Simulation summary

## orthorhombic CsLaMnTe3 in Cmcm
r²SCAN+rVV10 results
magnetic moment: 0.00 μB/atom